Computed values

LiDyTe2 in R-3m
functional: r²SCAN+rVV10
volume: 28.2 Å³/atom

Cu2CdSnS4 in I-4
functional: r²SCAN+rVV10
volume: 20.9 Å³/atom

Zn3Si5C2N6 in I-43m
functional: r²SCAN
volume: 10.3 Å³/atom

RuOsP in Pnma
functional: r²SCAN
volume: 13.3 Å³/atom